First-principles data

rhombohedral Sc4Co2Cu [R-3m] by MACE-MPA-0 (machine-learned potential) -> lowest zone-centre optic mode frequency (negative when imaginary) 95.37 cm⁻¹
orthorhombic CaPtZn3 [Cmcm] by PET-OMAD-S (machine-learned potential) -> lowest zone-centre optic mode frequency (negative when imaginary) 46.36 cm⁻¹
monoclinic Sc4BBrCl4 [C2/m] by GGA-PBEsol -> lowest zone-centre optic mode frequency (negative when imaginary) 65.24 cm⁻¹
tetragonal Ca4PbTe5 [I4/mmm] by GGA-PBEsol -> lowest zone-centre optic mode frequency (negative when imaginary) 26.95 cm⁻¹
tetragonal Fe4Al3 [I4/mmm] by MACE-MPA-0 (machine-learned potential) -> lowest zone-centre optic mode frequency (negative when imaginary) 124.0 cm⁻¹
orthorhombic BeCd2O3 [Cmc2_1] by SevenNet-l3i5 (machine-learned potential) -> lowest zone-centre optic mode frequency (negative when imaginary) 73.69 cm⁻¹
rhombohedral Zn4SSe2Te [R3m] by MACE-MPA-0 (machine-learned potential) -> lowest zone-centre optic mode frequency (negative when imaginary) 35.62 cm⁻¹
monoclinic Ag2HgGeSe3Te [Cm] by MACE-MPA-0 (machine-learned potential) -> lowest zone-centre optic mode frequency (negative when imaginary) 18.13 cm⁻¹
hexagonal CoNi2InSb [P-6m2] by optB88-vdW -> lowest zone-centre optic mode frequency (negative when imaginary) 85.37 cm⁻¹
tetragonal MgSc2Ir [P4/mmm] by PET-OMAD-S (machine-learned potential) (remark: doubtful: it relaxed to a cell whose proportions differ from the given one's by over 8%) -> lowest zone-centre optic mode frequency (negative when imaginary) 137.7 cm⁻¹
TaIrZn2 [F-43m] by PET-MAD-S 1.6+D3(BJ) (machine-learned potential) -> lowest zone-centre optic mode frequency (negative when imaginary) 123.2 cm⁻¹
orthorhombic KSr2RuO5 [Immm] by MACE-MPA-0 (machine-learned potential) (remark: not the ground state) -> lowest zone-centre optic mode frequency (negative when imaginary) 60.00 cm⁻¹